Calculated properties

crystal  symmetry  system  functional  result
ordered SrPt2Ga1.5Al0.5  P-4m2, tetragonal  -  MGGAC  average DOS within approximately ±0.2 eV of the Fermi level 0.489 states/eV per atom
W3CrB4  Imm2, orthorhombic  +1.5% [100] uniaxial strain  MS-B86bl  average DOS within approximately ±0.2 eV of the Fermi level 0.404 states/eV per atom
fluorite-type plumbic oxide  -  -  r2SCAN+D3(BJ)  average DOS within approximately ±0.2 eV of the Fermi level 0.246 states/eV per atom; mean magnitude of the group velocity on the Fermi surface 2.137 10⁵ m/s
Pb2ZnSnTe4  P4/mmm, tetragonal  at p = 1.5 GPa  r2SCAN  average DOS within approximately ±0.2 eV of the Fermi level 0.151 states/eV per atom